Calculations on an In atom (neighbours O at 2.13, 2.15, 2.24 and 2.26 Å; H at 1.86 Å; nearest metal Zn at 3.11 Å; 1.86 Å from the defect) at interstitial H (charge -1; as H on metal; nearest metals In at 1.9 Å, Zn at 1.9 Å, In at 2.3 Å, Ga at 3.1 Å and In at 3.3 Å) in amorphous InGaZnO4 with a low mass density of 4.75 g cm⁻³ with DFT (r2SCAN) (remark: such values missed their lab check, which had only other elements; a learned potential made the glass; usually not the lowest form at this charge; includes a lasting rearrangement of the glass; the sign means little, as η is near 1) yield a quadrupole coupling C_Q of ¹¹⁵In of 209 MHz and a field-gradient asymmetry η of 0.93.